DFT results

calcium copper zinc phosphide Ca3Cu2Zn2P4 (P-3m1), -3% strain applied along the [0001] axis; DFT (LDA) (remark: doubtful: the gap is so narrow that the bands may be crossed or inverted); computed E_gap 0.1 eV
K2CaGe2S4 (C2/m); DFT-PBEsol; computed E_gap 0.9 eV
CdZnSn2Sb4 (I-4), at 4.5 GPa; r2SCAN0; computed E_gap 1.5 eV
BaIn2 intermetallic (Imma), +0.75% (001) biaxial strain; DFT-PBEsol; computed E_gap 0.0 eV
AlBN2 (R3m); DFT-HSE06; computed E_gap 4.5 eV
Fe3GeAl2 (P4/mmm); DFT (LDA); computed E_gap 0.0 eV
MgY2Zn intermetallic (P4/mmm); vdW-DF2; computed E_gap 0.0 eV
K2BrCl (Cmmm); DFT-HSE06; computed E_gap 5.4 eV
chalcopyrite CuBSe2 (I-42d); DFT-HSE06; computed E_gap 2.4 eV
barium silver antimonide BaAg4Sb2 (R-3m), lattice fixed to that of SrAg4Sb2; DFT-r2SCAN; computed E_gap 0.0 eV
In5As3S2O (Pmm2); DFT-HSE06; computed E_gap 1.0 eV
gold gallium sulfide AuGaS2 (R-3m), lattice fixed to that of AuAlS2; mBJ; computed E_gap 1.7 eV